DFT results

r²SCAN+rVV10 run on LiMgI₃ (lithium magnesium iodide) in P3̄1m, trigonal, (101̄2) surface (remark: perhaps lowered by a distortion) finished: E_surf = 0.12 J m-2
r²SCAN run on potassium metathiosilicate in C2/m, monoclinic finished: r2SCAN electronic dielectric constant = 3.29
r²SCAN run on RbAcMo₂O₈ (rubidium actinium molybdenum oxide) in I4̄m2, tetragonal finished: E_f = -2.60 eV per atom
HSE run on TlAlF6 in R-3 finished: calculated bandgap = 5.12 eV
r²SCAN run on CaHBr in P4/nmm finished: volumetric mass density = 3.33 g/cm³, energy relative to competing phases = -39 meV atom⁻¹; vs experiment: density = 3.38 g/cm³ (PbClF type, 298 K)
r²SCAN run on Cd- and O-doped GaSe (N_Cd = 10^16 cm⁻³, N_O = 10^16 cm⁻³, T_growth = 575 °C, anion share = 1) finished: log₁₀ of the free-hole density n_h in cm⁻³ = 15.93, acceptor energy level = 0.124 eV, log10 dopant solubility [cm^-3] = 16.62, chemical-potential supersaturation = -0.172 eV
r²SCAN+rVV10 run on wurtzite aluminum antimonide in P6₃mc, hexagonal finished: E_f = -0.23 eV per atom; vs experiment: AlSb (zincblende, F-43m): formation enthalpy = -50.2 kJ/mol (300 K)
r²SCAN run on RbSbB₂O₆ in R3̄, rhombohedral finished: volumetric mass density = 4.01 g/cm³, energy relative to competing phases = -2 meV atom⁻¹, E_coh per atom = 5.48 eV per atom